Calculated properties

trigonal SnGe2 in P-3m1, no. 164, (0001) plane strained biaxially by +1% by HSE06 -> volume 27.3 Å³ per atom